First-principles data

amorphous SiO2 with 4.1 OH per nm², reaction [C2H3O2]* + HfCpCl3 → Cl* + [C2H3O2]Hf(C5H5)Cl2 (HfCpCl3 = trichloro(cyclopentadienyl)hafnium) at a full inhibitor layer of acetic acid (bound by AcOH + OH* → C2H3O2* + H2O; 3.4 per nm²), 1.45 nm² cell by r2SCAN+rVV10 (remark: not checked against measurements; one patch of a glass that a learned potential made; the slab has a lower form) → final-state energy with products adsorbed, relative to reactants at infinite separation -0.79 eV, overall reaction energy, separated reactants to separated products 0.24 eV
gas-phase dissociative electron attachment e⁻ + ZrMeF → ZrMe + F⁻ by PBE0-D3(BJ)//ωB97X-D3(BJ) (remark: not checked against measurements; a ground state's spin is unsure) → 0 K thermochemical limit for the reaction 3.48 eV
a-Al<sub>2</sub>O<sub>3</sub> with Mo(110) top and bottom electrodes, O atom (bonded to 3 Al at 1.76 to 1.82 Å; 4.9 Å into the amorphous Al2O3 from the electrode's outer plane) in a stack by r2SCAN ΔSCF (remark: atoms' shifts narrowly missed their lab check; one small model of the interface; the stack has a lower, rebuilt form; the shift's zero is unsure by a few tenths of an eV) → O 1s core-electron binding energy shift (ΔCEBE), zeroed at the mean for amorphous Al<sub>2</sub>O<sub>3</sub> lying 3 to 5.5 Å from the metal 0.63 eV
Cu<sub>2</sub>O(100) with 5.6 bridging OH per 100 Å² (model for the native oxide on copper), reaction HfCl4 → HfCl3* + Cl* at a full inhibitor layer of butanethiol (bound by BuSH + OH* → C4H9S* + H2O; 5.6 per nm²), less one molecule per cell,, 1.43 nm² supercell, gas pressure 10 Pa by transition-state theory on optB88-vdW//r2SCAN+rVV10 (remark: not checked against measurements; a product has no bond to the surface, and might desorb; a surface atom is drawn up, over an unknown barrier; from a constrained structure, not a true saddle; the top may be a constrained point on the way into the layer; with estimated vibrations) → log10 of the net rate per site in s⁻¹ at 150 °C, ignoring competing reactions -6.4, log10 of the net rate per site in s⁻¹ at 250 °C, ignoring competing reactions -5.3, log10 of the net rate per site in s⁻¹ at 350 °C, ignoring competing reactions -4.5
the I2 stacking fault on (0001) in a random hcp Ru0.917Pt0.083 alloy, without segregation by PBEsol on r2SCAN geometries (remark: the same calculation in r2SCAN missed its lab check) → fault energy per unit area 511 mJ/m²
clean Ru(0001), reaction RuCp2 → C10H9Ru* + H* (by C-H scission; RuCp2 = bis(cyclopentadienyl)ruthenium) at a full inhibitor layer of butanethiol (bound by BuSH → C4H9S* + ½ H2; 5.7 per nm²), less one molecule per cell,, surface cell area 1.57 nm² by rev-vdW-DF2//r2SCAN+rVV10 (remark: not checked against measurements) → final-state energy with products adsorbed, relative to reactants at infinite separation 0.55 eV
Si(100)-(2×1), with one NH2 and one H on each dimer, and every NH2 on the same side of the row, C atom (in C2H4O2; bonded to 3 H and C) of reacted acetic acid (inserted into a surface Si-Si bond), coverage 0.85 per nm² by PBEsol ΔSCF on r2SCAN+rVV10 geometries (remark: other products may be lower) → C 1s XPS binding energy referred to the vacuum level of the surface before adsorption and calibrated to a single measured peak 289.29 eV
amorphous InGaZnO4 (cooled at 270 K/ps), O atom (neighbours Ga at 1.85 Å (which has 4 O), In at 2.11 Å (5 O), In at 2.13 Å (5 O); 2.42 Å from the defect) at an O vacancy (charge +2; the missing O was bonded to 1 In, 1 Ga and 2 Zn; nearest metals Ga at 2.2 Å, In at 2.4 Å, Zn at 2.7 Å, Zn at 2.9 Å and Ga at 3.3 Å) by LAK on r2SCAN geometries (remark: such values missed their lab check; a learned potential made the glass) → ¹⁷O NMR quadrupolar coupling parameter C_Q 6.20 MHz, quadrupolar asymmetry parameter η<sub>Q</sub> 0.38